1. hydroxylated (001) face of monoclinic-phase HfO₂ bearing 7.6 bridging OH groups per square nanometer, C atom (in C3H8HfN; bonded to 2 H, N and C) of the adsorbed product of the step O-H* + (O)2Hf(NEtMe)2* → (O)3Hf(NEtMe)* + HNEtMe (earlier: Hf(NEtMe)4 binds at O-H and loses NEtMe as HNEtMe, then the grafted group loses NEtMe as HNEtMe to another O-H), surface coverage 0.95 nm⁻²: HSE06 ΔSCF on r2SCAN+rVV10 geometries (remark: its lab check passed, but had no case like this; the product may have lower forms) C 1s binding energy (referenced to the vacuum level of the adsorbate-free surface, calibrated to one measured line) 290.87 eV
2. bare β-Si3N4(0001), C atom (in C3H7O; bonded to H, O and 2 C) of reacted iPrOH (split into C3H7O (on Si) and H (on N)), coverage 0.67 per nm²: PBEsol ΔSCF on r2SCAN+rVV10 geometries (remark: its lab check passed, but had no case like this; the surface is metastable, as it has a lower form; other products may be lower) C 1s binding energy (referenced to the vacuum level of the adsorbate-free surface, calibrated to one measured line) 291.60 eV